Crystal  Symmetry  System  Functional  Result
La2Zn3MnGe4  P-4m2  neutral Mn interstitial, 30-atom cell, from the pure elements  SevenNet-0 (machine-learned potential)  defect formation energy 1.75 eV
RuTi3(010)  Cmcm  17.7-Å-thick slab  PBEsol  density of states N(E) averaged over approximately EF ± 0.2 eV 1.074 states/eV per atom
VSn2  -  (0001) film, about 7 Å thick  r2SCAN  density of states N(E) averaged over approximately EF ± 0.2 eV 0.517 states/eV per atom; spin polarization near the Fermi level -36.55 %; largest local spin magnetic moment μ_spin 2.706 Bohr magnetons
Pb2NaKBr6  R3  -  HISS  calculated widest DOS gap near the Fermi level EF 3.734 eV; calculated electronic gap between occupied and empty levels 3.734 eV